DFT results

Calculations on NiCuIn [P3m1] with DFT (LDA) yield a formation enthalpy of -0.06 eV/atom.